Computed values

crystal	symmetry	method	remark	magnetic moment [μB per atom]
GaCo<sub>8</sub>Ca<sub>3</sub>SrKGe<sub>7</sub>	I4mm	r2SCAN+rVV10	the magnetic order is undecided	0.00
cesium aluminum tantalum telluride (CsAlTa<sub>4</sub>Te<sub>4</sub>)	P4/m	r2SCAN+rVV10	-	0.00
scandium rhenium oxide (ScReO<sub>5</sub>)	Pnma	r2SCAN	-	0.00
Zr<sub>11</sub>Lu<sub>12</sub>PO<sub>41</sub>N	Cm	r2SCAN	-	0.00
gamma2-Zn<sub>3</sub>Au	-	r2SCAN	-	0.00
rhodium tin telluride (Rh<sub>2</sub>SnTe)	P2<sub>1</sub>	r2SCAN+rVV10	-	0.00
Ag3VO4	P-43n	r2SCAN	-	0.00
Zr2TaSi2	P4/mbm	r2SCAN	-	0.00
barium silver telluride (Ba<sub>2</sub>Ag<sub>2</sub>Te<sub>3</sub>)	R-3m	r2SCAN	-	0.00
Ba-Zr-Re-Bi compound BaZr<sub>4</sub>Re<sub>3</sub>Bi	P4/nmm	PBEsol	-	0.00
rhenium cobalt silicide (ReCoSi)	Pnma	r2SCAN	the magnetic order is undecided	0.06
Ca2CoAlCr2O8	P2_1/c	r2SCAN	-	0.00
Mg<sub>2</sub>GeSiN<sub>4</sub>	Pmn2<sub>1</sub>	r2SCAN	-	0.00
Cd<sub>7</sub>Mg<sub>16</sub>Sb<sub>2</sub>Te<sub>23</sub>	P1	HSEsol	-	0.00
Y-Co-Ir-Al compound Y<sub>4</sub>CoIr<sub>3</sub>Al<sub>4</sub>	Pm	r2SCAN	-	0.00
Pd-Bi compound Pd<sub>2</sub>Bi	P6<sub>3</sub>/mmc	r2SCAN+rVV10	-	0.00